DFT results

At the r²SCAN level, the (010) surface of Rb2CaZn2S4 in C2/m (5.9 Å film) shows a surface formation energy of 0.66 J/m². At the BEEF-vdW level, the (110) surface of VPt in P4/mmm (13.2 Å film) shows a surface formation energy of 2.56 J/m². According to PBEsol, Ba3SrCu2As2O2 in Pm (remark: doubtful) has a m_e* of 0.89 m_0. At the PBEsol level, Hf3ZrMn2GaSb2 in Amm2 (remark: not the ground state) shows a density of states N(E) averaged over approximately E_F ± 0.4 eV of 0.648 states/eV per atom, a spin polarization ratio near the Fermi energy of 4.54 %, a Voigt–Reuss–Hill shear modulus of 24.15 GPa, a VRH Young's modulus of 67.07 GPa, a largest normal-mode wavenumber at the simulation cell's Brillouin-zone center of 281.5 cm⁻¹ and a maximum spin magnetic moment on a single atom of 3.483 Bohr magnetons. At the SCAN+rVV10 level, the (10-11) surface of Sr3Bi2 in R-3c (10.4 Å film) (remark: doubtful: it includes the strain energy of another functional's geometry) shows a surface formation energy of 0.56 J/m². According to rev-vdW-DF2, an In substitutional on Zn (In_Zn) (site 1 of 3) in Mg3CdZn4O8 in C2 (1 in 8) has a computed maximum gap around the Fermi energy of 1.340 eV and a computed E_LUMO − E_HOMO of 0.000 eV. According to r²SCAN, Mg2La3Pt2AuIn in Amm2 has an a of 4.228 Å, a lattice constant b of 13.33 Å and a unit-cell parameter c of 7.708 Å. At the r²SCAN+rVV10 level, a N substitutional on S (N_S) (site 6 of 10) in ZrTi2Sn2S10 in P3m1 (1 in 30) shows a total magnetization of the cell of 1 Bohr magnetons and a maximum spin magnetic moment on a single atom of 0.729 Bohr magnetons.